{"compound": "Ge6SiC (11-20)", "space_group": "P3m1", "system": "t_film = 3.8 Å", "method": "DFT-PBEsol", "electron affinity [eV]": 4.2}
{"compound": "Al3P2As (100)", "space_group": "Pmn21", "system": "t_film = 7.9 Å", "method": "DFT-PBE", "electron affinity [eV]": 4.3}
{"compound": "ZrBaO3 (100)", "space_group": "I4/mcm", "system": "t_film = 11.9 Å", "method": "DFT-PBE", "electron affinity [eV]": 2.3}
{"compound": "In6P3SbAs2 (10-10)", "space_group": "P31m", "system": "t_film = 19.2 Å", "method": "HSE06+D3(BJ)-ATM", "electron affinity [eV]": 4.0}